First-principles data

With r2SCAN shifted to the HSE06 gap, we obtain for LaMgReO6 (P312, no. 149) a direct absorption onset at α = 1 μm⁻¹ of 3.70 eV, a computed energy difference ΔE (absorption onset minus band gap) of 0.29 eV, a direct absorption onset at α = 10 μm⁻¹ of 3.95 eV, a direct absorption coefficient at 589 nm of 0.00 per μm and a theoretical maximum power conversion efficiency of a 0.5 μm thick solar cell from direct absorption of 0.6 %.

With r2SCAN meta-GGA, we obtain for MgNiRhSb (F-43m, no. 216) a bulk modulus of 144 GPa.

With r2SCAN+U+rVV10, we obtain for TlFe2PdBr8 (Cm) an effective density of states in the valence band at 300 K of 9.2e+19 cm⁻³, an energy offset ΔE to the next same-spin valence band of 0.20 eV and an energy separation between the spin-up and spin-down valence-band maxima of 0.51 eV.

Calculations on Ta6Mo5Fe (Immm, no. 71) with r2SCAN meta-GGA yield an average volume per atom of 16.3 Å³ per atom.